Computed values

crystal, symmetry, method, remark, maximum magnetic moment on an individual atom [Bohr magnetons], μ_0M_s [T], ferromagnetic stabilization energy relative to the lowest competing magnetic order [meV per magnetic atom]
Nd2NiPtO6, P21/c, r2SCAN+U, 4f moments left out, 1.66, 0.00, -2